Q: What does HSE give for tetragonal Al2At3 (I41/amd) (remark: doubtful)?
A: The formation energy from the elements is -0.18 eV atom⁻¹.